Simulation summary

VSnO4 [Cmmm] / DFT-LDA / mean density of states in a window of roughly ±0.4 eV centred on EF 0.391 states/eV per atom / spin polarisation near the Fermi level 95.92 % / highest spin moment of any atom 0.983 μB